Sc2Co2RuIr in C2/m | r2SCAN (remark: doubtful: the reference from which the result counts may be unsound) | mixing enthalpy with respect to R-3m Sc2Ru3Ir and R-3m Sc2Co3Ir: -89.23 meV/atom